Simulation summary

| crystal | symmetry | system | theory | surface energy [J/m2] |
|---|---|---|---|---|
| NbWO4 | Cmmm | (010) surface, 14.2 Å film | DFT (PBE) | 1.01 |